Calculated properties

[HSE] tetragonal ordered AlP₀.₂Sb₀.₈ in I4̄, neutral antimony-on-phosphorus antisite, 40-atom cell: calculated widest DOS gap near the Fermi level E_F = 1.723 eV, calculated E_LUMO − E_HOMO = 1.723 eV
[r²SCAN] Mg5AuZn2 in Fmmm, neutral Mg-on-Zn antisite, 32-atom cell, from the pure elements: E_form = 0.92 eV